Calculated properties

## TaMnRuGa [F-43m], (110) surface, 4.3 Å film
r2SCAN meta-GGA results
remark: doubtful: it includes the strain energy of another functional's geometry
surface energy σ: 1.87 J/m2

## (100)-oriented La2TaN3O surface [Immm], 4.0 Å thin film
DFT-LDA results
remark: doubtful: it includes the strain energy of another functional's geometry
surface energy σ: 1.14 J/m2

## SrAu3Sn3 [Pmmn], (010) surface, 11.2 Å film
r2SCAN+SOC results
remark: doubtful: it includes the strain energy of another functional's geometry
surface energy σ: 0.74 J/m2

## (010)-oriented RbC surface [Pnma], 4.7 Å thin film
DFT (PBEsol) results
surface energy σ: 0.16 J/m2